First-principles data

When Sr on Hf's site next to W on Hf's site in monoclinic HfO2 (space group P21/c) (charge -1, spin 1/2, about C1 symmetry, nucleus: W with 7 O at 1.88 to 2.23 Å, part of the defect and with the most spin) is calculated with r2SCAN on HSE06 geometries, the net spin on the atom (in its Voronoi cell) is 0.719 electrons.